DFT results

At the r2SCAN+rVV10 level, K2Cu7Te6 [R32] shows a calculated density of 5.60 g/cm3, a cohesive energy (E_coh) of 3.35 eV per atom and a DOS at the Fermi level of 0.194 per eV per atom.
According to r²SCAN, PbPd(CO₃)₂ [P1̄] has a calculated density of 5.43 g/cm3, a decomposition energy ΔEd (compound minus competing phases) of 41 meV per atom and a cohesive energy (E_coh) of 5.15 eV per atom.
At the r²SCAN level, Zr₆ReSb₂ [P6̄2m] shows a calculated density of 8.20 g/cm3, a cohesive energy (E_coh) of 5.76 eV per atom and a DOS at the Fermi level of 0.806 per eV per atom.
At the r²SCAN level, Pb2ZnTeO6 [R-3] shows a calculated density of 9.07 g/cm3, a decomposition energy ΔEd (compound minus competing phases) of 33 meV per atom and a cohesive energy (E_coh) of 3.94 eV per atom.